Computed values

BaAl2S4 (barium thioaluminate) (Cccm, #66) (for T = 600 K) was studied in r2SCAN+rVV10, where its median phonon group velocity (heat-carrying modes, minimum-κ direction) equals 2.0 km s⁻¹ and its median heat-carrier lifetime in the least thermally conductive direction equals 8.8 ps.

Within r2SCAN+U, Cr2VO5 (I41/amd, #141) (for T = 600 K) is found to have a median velocity of phonons carrying heat along the best-conducting direction of 3.2 km s⁻¹ and a median lifetime of phonons carrying heat along the best-conducting direction of 2.8 ps.